Simulation summary

amorphous oxide with a metal composition of In:Ga:Zn = 1:2:1, metal with a share of the trapped electrons at an O vacancy holding one H (charge -1; with two electrons trapped on metals) by HSE06 on r2SCAN geometries (remark: such values missed their lab check; a learned potential made the glass; some sites may ionize in a larger cell; most sites are probably less stable than at charge +1) → size of the quadrupole coupling C_Q of ⁶⁷Zn (mean over 7 sites where that is Zn) 21.3 MHz, size of the quadrupole coupling C_Q of ⁶⁷Zn (lowest of 7 sites where that is Zn) 16.9 MHz, size of the quadrupole coupling C_Q of ⁶⁷Zn (highest of 7 sites where that is Zn) 29.5 MHz, scatter (1σ) of the size of the quadrupole coupling C_Q of ⁶⁷Zn (over 7 sites where that is Zn) 5.6 MHz
amorphous oxide with a metal composition of In:Ga:Zn = 2:1:1, metal atom (of those within 4 Å) whose 1s level changes most at an O vacancy (charge +2) by DFT (r2SCAN) (remark: such values missed their lab check; a learned potential made the glass; some sites aren't minima in HSE06; most sites include a lasting rearrangement of the glass) → size of the quadrupole coupling C_Q of ⁶⁷Zn (mean over 12 sites where that is Zn) 32.9 MHz, size of the quadrupole coupling C_Q of ⁶⁷Zn (lowest of 12 sites where that is Zn) 17.5 MHz, size of the quadrupole coupling C_Q of ⁶⁷Zn (highest of 12 sites where that is Zn) 60.6 MHz, scatter (1σ) of the size of the quadrupole coupling C_Q of ⁶⁷Zn (over 12 sites where that is Zn) 14.0 MHz, size of the quadrupole coupling C_Q of ⁶⁷Zn (mean over the 3 sites where it's bonded to 3 O) 53.5 MHz, size of the quadrupole coupling C_Q of ⁶⁷Zn (mean over the 8 sites where it's bonded to 4 O) 26.8 MHz
In-Zn-O in the amorphous phase (In:Zn at. ratio 1:5), metal with a share of the trapped electrons at interstitial H (charge -1; with two electrons trapped on metals) by HSE06 on r2SCAN geometries (remark: such values missed their lab check; a learned potential made the glass; most sites may ionize in a larger cell; some sites include a lasting rearrangement of the glass; most sites are probably less stable than at charge +1) → size of the quadrupole coupling C_Q of ⁶⁷Zn (mean over 30 sites where that is Zn) 23.2 MHz, size of the quadrupole coupling C_Q of ⁶⁷Zn (lowest of 30 sites where that is Zn) 7.8 MHz, size of the quadrupole coupling C_Q of ⁶⁷Zn (highest of 30 sites where that is Zn) 45.9 MHz, scatter (1σ) of the size of the quadrupole coupling C_Q of ⁶⁷Zn (over 30 sites where that is Zn) 12.2 MHz, size of the quadrupole coupling C_Q of ⁶⁷Zn (mean over the 6 sites where it's bonded to 2 O) 43.2 MHz, size of the quadrupole coupling C_Q of ⁶⁷Zn (mean over the 24 sites where it's bonded to 3 O) 18.2 MHz
amorphous oxide with a metal composition of In:Ga:Zn = 2:1:3, metal with a share of the trapped electrons at interstitial H (charge -1; with two electrons trapped on metals) by DFT (r2SCAN) (remark: such values missed their lab check; a learned potential made the glass; most sites may ionize in a larger cell; some sites include a lasting rearrangement of the glass; most sites are probably less stable than at charge +1) → size of the quadrupole coupling C_Q of ⁶⁷Zn (mean over 12 sites where that is Zn) 20.5 MHz, size of the quadrupole coupling C_Q of ⁶⁷Zn (lowest of 12 sites where that is Zn) 8.3 MHz, size of the quadrupole coupling C_Q of ⁶⁷Zn (highest of 12 sites where that is Zn) 32.0 MHz, scatter (1σ) of the size of the quadrupole coupling C_Q of ⁶⁷Zn (over 12 sites where that is Zn) 8.8 MHz
amorphous In-Zn oxide (In:Zn = 1:1), nearest metal to an H on metal at an O vacancy holding one H (charge -1; with two electrons trapped on metals) by DFT (r2SCAN) (remark: such values missed their lab check; a learned potential made the glass; most sites may ionize in a larger cell; some sites aren't minima in HSE06; most sites are probably less stable than at charge +1) → size of the quadrupole coupling C_Q of ⁶⁷Zn (mean over 12 sites where that is Zn) 22.5 MHz, size of the quadrupole coupling C_Q of ⁶⁷Zn (lowest of 12 sites where that is Zn) 8.2 MHz, size of the quadrupole coupling C_Q of ⁶⁷Zn (highest of 12 sites where that is Zn) 54.7 MHz, scatter (1σ) of the size of the quadrupole coupling C_Q of ⁶⁷Zn (over 12 sites where that is Zn) 13.3 MHz